{"formula": "trigonal PbZn2N2", "sg": "P-3m1, No. 164", "xc": "GGA-PBEsol", "remark": "without LO-TO splitting", "highest Γ-point phonon frequency [cm-1]": 360}